With DFT-LDA, we obtain for a Cu substitutional on Te (Cu_{Te}) (4-fold site) in tetragonal Ga₂Te₅ (#87) (1/20 substitution) (remark: doubtful) a total magnetic moment per cell of 0.249 μB and a largest local magnetic moment (spin contribution) of 0.050 μB.